With DFT (r2SCAN), we obtain for a Cd_{Pd} center in SnPdAu2 in I-4m2 (substituted fraction x = 1/8) (remark: doubtful) a density of states within about 0.4 eV of the Fermi level of 0.386 states/eV per atom. Calculations on the (010) surface of GaAl4As2Sb3 in Cm (8.4 Å film) with DFT (LDA) yield an ionization energy of 5.2 eV.